DFT results

Formula	Case	Method	Remark	ΔBE (Si 2p, same atom, with defect minus without) [eV]	Si 2p binding-energy shift excluding final-state screening, vs. the same atom with no defect [eV]	Contribution of final-state screening to the silicon 2p XPS shift compared with the same atom without the defect [eV]
SiO2/Si(001) (model 3)	Si atom (bonded to 3 Si at 2.38 to 2.40 Å; 0.0 Å from the defect's centre; 0.6 Å into the Si from the interface) at a Si dangling bond (backed by three Si) (charge -1; 0.6 Å into the Si from the interface) in a stack	PBEsol ΔSCF on HSE06 geometries	atoms' shifts narrowly missed their lab check; one small model of the interface; the frozen core made Si's shifts 12% too large in test molecules	-1.29	-1.00	-0.29